DFT results

| Compound | System | Method | Remark | in-plane surface stress τ in the direction of the 5.06 Å cell vector (positive in tension) [N/m] | in-plane surface stress normal to the 5.06 Å lattice vector (positive = tensile) [N/m] | Magnitude of the shear component of the surface stress along the 5.06 Å axis [N/m] |
|---|---|---|---|---|---|---|
| a free-standing (112) film of 8 cation layers cut from tetragonal (P42/nmc) Hf0.5Zr0.5O2 | indexed on a 3.6 × 3.6 × 5.2 Å cell, Hf and Zr in alternate planes, with 1 × (O replaced by 2 F) on each face per 37 Å² cell | r²SCAN+rVV10 | not checked against measurements; it may have no barrier to the lower form; only metastable | -1.80 | 3.28 | 0.89 |